Calculations on Ag2Te3 (space group C2/c) with r2SCAN+rVV10 yield a cell volume per atom of 27.3 Å³ per atom. With r²SCAN, we obtain for Rb2SrSb2O7 (space group I4/mmm) an εs of 12.5. Calculations on LiMg3Pt2 (space group Pn-3m) with r2SCAN+rVV10 yield a formation energy of -0.48 eV/atom. Calculations on Na7Hf6F31 (space group R-3) with r²SCAN yield a cell volume per atom of 11.5 Å³ per atom.